Calculated properties

With r2SCAN meta-GGA, we obtain for As2CaO8Ti (P-3) a mean electron effective mass of 0.93 m_e.

Calculations on La3Ag3Sb4 (I-43d) (on the lattice of La3Au3Sb4) with DFT (PBEsol) yield a mean electron effective mass of 0.28 m_e.

Calculations on C16H8N2 (P-1) with HSE06+D3(BJ) (remark: doubtful: the cell isn't fully relaxed) yield a mean electron effective mass of 2.17 m_e.

With HSE06+D3, we obtain for C12H18Cd2Cl4N6Te2 (P-1) (remark: doubtful) a mean electron effective mass of 4.71 m_e.

Calculations on Cl5Ge2H6SeTa (Cmc21) with r²SCAN+D3(BJ) (remark: doubtful) yield a mean electron effective mass of 4.71 m_e.

Calculations on Mg2AlBiO6 (R3) with r2SCAN meta-GGA yield a mean electron effective mass of 0.44 m_e.

Calculations on F4Si (C2/c) with DFT-LDA yield a mean electron effective mass of 1.25 m_e.

With r²SCAN+D3(BJ), we obtain for C14H12O8S4 (P-1) (uniaxial [100] strain of +3.6%, laterally clamped) (remark: doubtful) a mean electron effective mass of 3.24 m_e.

Calculations on Ag2AlGaSe6Zn2 (P1) (uniaxial [010] strain of -4.5%) with HSE06 hybrid DFT yield a mean electron effective mass of 0.14 m_e.

With r²SCAN+D3(BJ), we obtain for tetragonal O3SnSr a mean electron effective mass of 0.30 m_e.

With HSE06 hybrid DFT, we obtain for Al2BaF10Sr (C2) a mean electron effective mass of 0.55 m_e.

With r²SCAN+D3(BJ), we obtain for C28H32CdO9 (C2) a mean electron effective mass of 3.22 m_e.

Calculations on BaGe2O6Zn (R-3) (same cell size and shape as SrZnGe2O6) with DFT (PBEsol) yield a mean electron effective mass of 0.37 m_e.

Calculations on HgInTeI (P3m1) with DFT-LDA yield a mean electron effective mass of 0.11 m_e.

Calculations on Pb2CdBr6 (P-31m) with TASK (remark: doubtful) yield a mean electron effective mass of 0.64 m_e.

With rVV10, we obtain for C2Cl3N (P21/c) (at 1.5 GPa) a mean electron effective mass of 1.41 m_e.

With DFT-LDA, we obtain for AlAu2InTi2 (P-4m2) (remark: doubtful) a mean electron effective mass of 0.57 m_e.

Calculations on CdPb5Se8Sn2 (Cm) with r2SCAN meta-GGA (remark: doubtful) yield a mean electron effective mass of 0.20 m_e.

Calculations on BrCl5Cs2Pb (I4mm) with r²SCAN+D3(BJ) yield a mean electron effective mass of 0.49 m_e.

Calculations on Br2Cl2CsLu (R3m) (P = 0.5 GPa) with AM05 (remark: doubtful) yield a mean electron effective mass of 1.60 m_e.

Calculations on Bi2SSb2Te5 (R3m) (uniaxial [11-20] strain of +1%) with rev-vdW-DF2 (remark: doubtful: the gap is so narrow that the bands may be inverted) yield a mean electron effective mass of 0.16 m_e.

Calculations on Cd2Hg2MgS5 (R3m) (P = 8 GPa) with DFT (PBEsol) yield a mean electron effective mass of 0.09 m_e.

With HSE06 hybrid DFT, we obtain for CdCs2Si (Cmcm) a mean electron effective mass of 0.38 m_e.

With DFT (PBEsol), we obtain for K4Pt2Te3Se (Cm) (+0.8% biaxial strain in the (100) plane) (remark: doubtful) a mean electron effective mass of 0.39 m_e.